Crystal & Symmetry & System & Functional & Remark & Result & experiment \\
\hline
Au deposited at 360 K and 0.2 ML/s on Pd(100) under +2% strain & - & - & PBE barriers and bonds in kinetic Monte Carlo & - & log₁₀(N_isl/cm⁻²) 12.70; exposed seed area fraction after 1 ML of deposition 2.64 % & - \\
Al₂Ga₂As₃P region 1.15 µm thick with a doping level of 1 × 10¹⁵ cm⁻³ & - & - & golden-rule ionisation rates on PBE orbitals with energies matched to HSE06 & - & Eth for electron-initiated impact ionization 3.31 eV & - \\
crystal of GeO₂ with aluminum doping of 10^17.5 per cm³, thermally annealed at 750 °C following 800 °C growth at anion share 1 under hydrogen at 10^0 bar & - & - & HSE with 33% exact exchange & hydrogen from H2 or its compound with the anion, whichever gives it the lower chemical potential & EA − EV 0.692 eV & - \\
actinium palladium bismuth telluride AcPdBiTe & P4/nmm & - & PBE & - & density 9.71 g cm⁻³; energy relative to competing phases 82 meV atom⁻¹; cohesive energy (E_coh) 4.01 eV/atom; DOS at the Fermi level 0.31 per eV per atom & - \\
barium gold nitride Ba₃AuN & Pm3̄m & (211) face & r2SCAN+rVV10 & - & surface energy γ 0.29 J m-2 & - \\
CdThAs₂O₈ & I4̄ & - & r2SCAN+rVV10 & - & volume 12.2 Å³ per atom & - \\
SnSe, doped with 10^19.58 cm⁻³ Na, grown at 520 °C with anion share 1 & - & - & HSE (33% exact exchange) defect energies in mass action & in holes, at the solubility limit & base-10 logarithm of the doping limit per cm³ 19.68 & - \\
Ba2Pt & R-3m & - & r2SCAN & - & density 5.66 g cm⁻³; energy relative to competing phases -37 meV atom⁻¹; cohesive energy (E_coh) 3.97 eV/atom; DOS at the Fermi level 0.45 per eV per atom & - \\
Rb4ZrO4 & P-421c & - & r2SCAN & - & magnetic moment per atom 0.00 Bohr magnetons per atom & - \\
ordered Hf₀.₅Zr₀.₅Ge & Amm2 & - & r2SCAN & - & volume 18.4 Å³ per atom & - \\
potassium lutetium silver sulfide KLu₂AgS₄ & R3m & - & r2SCAN & - & calculated smallest valence-to-conduction band separation at the same k-point 2.81 eV & - \\
TbRuSi & P4/nmm & - & r2SCAN & - & formation energy per atom -0.89 eV/atom & - \\
KNi2As2 & I4/mmm & (103) surface, no spin & r2SCAN & perhaps lowered by a distortion & surface energy γ 0.54 J m-2 & - \\
Sr3Sc2Ge3O12 & Ia-3d & - & HSE06 & - & calculated band gap 5.24 eV & - \\
calcium platinum oxide Ca₄PtO₆ & C2/m & - & r2SCAN & - & formation energy per atom -2.56 eV/atom & - \\
Na4SiO4 & P-421c & - & r2SCAN & - & density 2.78 g cm⁻³; energy relative to competing phases 50 meV atom⁻¹; cohesive energy (E_coh) 4.49 eV/atom & Na4SiO4 (P-1): density = 2.5 g/cm³ \\
PrYPd2 & Pmmn & - & r2SCAN & 4f moments left out & magnetic moment per atom 0.00 Bohr magnetons per atom & - \\
InO₃H₃ & R3̄ & - & r2SCAN & - & electronic part of the relative permittivity at the r²SCAN level 3.01 & - \\
Na-doped SnS (10^18.4 cm⁻³) grown at 370 °C with an anion share of 1 & - & - & our DFT code (r2SCAN) & in holes, at the solubility limit & base-10 logarithm of the doping limit per cm³ 20.25 & - \\
crystal of ZnTe with silver doping of 10^20.7 per cm³, thermally annealed at 500 °C following 1000 °C growth at anion share 1 under hydrogen at 10^−1 bar & - & - & HSE (33% exact exchange) with Kumagai-Oba correction & - & EA − EV 0.0865 eV & - \\
silicon doped with 1.5×10¹³ cm⁻³ of gallium at a strain of +0.42% & - & - & VASP (PBEsol) & the next with an even envelope & energy gap to the next level 28.3 meV & - \\
SiC: 4H-SiC with 3 Si added and 2 C removed, structure 2a9c57 & - & - & r2SCAN & - & ΔE vs. initial structure -2.31 eV & - \\
Sn incorporated in Si(001) at ε = +4% under F exposure with Δμ(F) = −0.45 eV & - & - & our DFT code (LDA) & - & surface energy γ 1.08 J m-2; clearing chemical potential -0.737 eV; phase-boundary distance 0.16 eV; ΔE_seg -0.102 eV & - \\
copper rhodium telluride CuRhTe₂ & P3̄m1 & - & r2SCAN & - & density 8.58 g cm⁻³; energy relative to competing phases 109 meV atom⁻¹; cohesive energy (E_coh) 3.71 eV/atom; DOS at the Fermi level 0.34 per eV per atom & - \\